First-principles data

Crystal & Space group & Theory & net magnetic moment μ [μB per atom] \\
\hline
VS$_{3}$ & C2/m & r²SCAN & 0.13 \\
cesium lead trifluoride (CsPbF$_{3}$) & R3m & r²SCAN+rVV10 & 0.00 \\
SrMg$_{2}$F$_{6}$ & Fm$\bar{3}$m & HSE & 0.00 \\
L12 lanthanum tristannide & - & r²SCAN & 0.00 \\
La$_{2}$CSe & R$\bar{3}$m & r²SCAN & 0.00 \\
Na$_{2}$Zn$_{2}$TeO$_{6}$ & C222$_{1}$ & r²SCAN & 0.00 \\
CaPbO3 & Pnma & r²SCAN & 0.00 \\
Li$_{2}$MgH$_{4}$ & P4$_{1}$22 & r²SCAN & 0.00 \\